α-cristobalite SiO2(101) slab with single (Q3) silanols at a coverage of 4.9 nm⁻², O atom (in Cl2HOSi; bonded to H and Si; accepting an H bond from O, donating an H bond to O) of the adsorbed product of the step O-SiCl3* + H2O → O-SiCl2(OH)* + HCl (earlier: SiCl4 binds at O-H and loses Cl as HCl), adsorption density 0.61 nm⁻²; r2SCAN on r2SCAN+rVV10 geometries (remark: the product may have lower forms); Bader charge of O (ground state): -1.48 e; Bader charge of O (with the core hole, counting its charge): -0.86 e; adsorbate's gain of Bader electrons with the core hole (which overstates the charge transfer): 0.13